First-principles data

monoclinic LaAlSe₂ [Cm, #8], at 1.5 GPa by HSE06 hybrid DFT -> median energy of optical excitations 3.943 eV
tetragonal Al₂SbP [I4̄2d, #122] by TASK -> median energy of optical excitations 5.438 eV
CuSO4 [C2/c] by LC-ωPBE (remark: doubtful) -> median energy of optical excitations 18.76 eV
tetragonal Li₂TlAsS₄ [I4̄2m, #121] by r2SCAN meta-GGA -> median energy of optical excitations 5.898 eV
orthorhombic aluminum monoselenide [Pnnm, #58] by G0W0+BSE -> median energy of optical excitations 5.213 eV
rhombohedral NaLiTiTeO₆ [R3, #146] by HSE06+BSE -> median energy of optical excitations 8.337 eV
monoclinic Sr₂Bi₂O₇ [C2/m, #12] by r2SCAN meta-GGA -> median energy of optical excitations 6.088 eV
monoclinic gold(III) chloride [P2₁/c, #14], under +1.5% shear between [001] and [010] by r2SCAN+D3(BJ) -> median energy of optical excitations 4.518 eV, E_strained − E_unstrained 0.229 meV atom⁻¹, shear stress τ 0.190 GPa
monoclinic Hg₄Se₃S [Cm, #8] by HSE12 -> median energy of optical excitations 5.418 eV
Al6NP4As [P3m1], at 8 GPa by DFT (PBEsol) -> median energy of optical excitations 4.916 eV
monoclinic Ba₂BiTaO₆ by G0W0+BSE -> median energy of optical excitations 6.574 eV
tetragonal PbGeP₂ [I4̄2d, #122] by MS1 -> median energy of optical excitations 2.479 eV
Cd3GeO4 [P1] by HSE06+BSE -> median energy of optical excitations 4.465 eV
HgCN2 [P21/c] by LAK -> median energy of optical excitations 6.878 eV
trigonal Zr₂HfS₂Se₄ [P3m1, #156], (0001) plane strained biaxially by +1.5%, remaining dimensions unchanged by HSE06+BSE -> median energy of optical excitations 3.442 eV
chalcopyrite zinc tin phosphide [I4̄2d, #122], (001) biaxial strain, ε = -1% by r2SCAN meta-GGA -> median energy of optical excitations 4.364 eV, E_strained − E_unstrained 1.751 meV atom⁻¹, average in-plane stress (σxx + σyy)/2 (tensile > 0) -1.211 GPa
monoclinic Pd₂GeS₆ [C2/m, #12] by DFT-LDA -> median energy of optical excitations 2.292 eV, harmonic average of the effective mass of holes over crystal directions 1.069 m_0
triclinic AgGaSO [P1, #1], ordered P1 structure with 60% unlike-atom pairs by GW (G0W0@r2SCAN) (remark: doubtful: a label or description may not fit the structure that was computed) -> median energy of optical excitations 7.431 eV
monoclinic Cs₂TiF₂Cl₄ [C2/m, #12] by r2SCAN meta-GGA -> median energy of optical excitations 9.516 eV
cubic NaCdF₃ [Pm3̄m, #221] by MS-B86bl -> median energy of optical excitations 11.13 eV
monoclinic YWAs₃ [P2₁/m, #11] by MVS -> median energy of optical excitations 1.463 eV
SeO2 [P42/mbc], at 3 GPa by rev-vdW-DF2 -> median energy of optical excitations 6.261 eV
tetragonal MgLi₂SiSe₄ [I4̄2m, #121] by r2SCAN meta-GGA -> median energy of optical excitations 6.829 eV
monoclinic Cu₃AgZn₂Si₂Te₈ [C2, #5], (010) biaxial strain, ε = +1% by DFT (PBEsol) -> median energy of optical excitations 2.947 eV, E_strained − E_unstrained 1.015 meV atom⁻¹, average in-plane stress (σxx + σyy)/2 (tensile > 0) 0.620 GPa
tetragonal silicon disulfide [I4/mcm, #140] by rev-vdW-DF2 -> median energy of optical excitations 6.796 eV
CoSnTe [P21/c], on the lattice of RhSnTe by sX-LDA -> median energy of optical excitations 1.460 eV
ilmenite-type zinc metagermanate by DFT (PBEsol) -> median energy of optical excitations 9.329 eV
orthorhombic Zr₂N₂Te [Immm, #71], (001) biaxial strain, ε = +1% by r2SCAN meta-GGA -> median energy of optical excitations 4.264 eV, E_strained − E_unstrained 2.946 meV atom⁻¹, average in-plane stress (σxx + σyy)/2 (tensile > 0) 2.485 GPa
wurtz-stannite Cu₂CdSiS₄, at 7.5 GPa by r2SCAN meta-GGA -> median energy of optical excitations 6.047 eV
CuAlSe2 [P63/mmc] by DFT (PBEsol) -> median energy of optical excitations 4.806 eV
orthorhombic chromium disilicide [Fddd, #70] by TASK -> median energy of optical excitations 3.017 eV
Sn2O3H2 [R-3] by HSE06+D3 -> median energy of optical excitations 9.593 eV